DFT (r2SCAN) gives CuLiS (space group P6_3/mmc, No. 194) an epitaxial strain on silicon (111) at the optimal symmetry-conserving lattice match of 0.1 %, a MCIA on the silicon (111) substrate for mismatch up to 2% of 13 Å², a misfit strain for the best simple symmetry-preserving match to Si(111) of 0.1 % and an epitaxial strain on Si(111) (best simple match) of 0.1 %.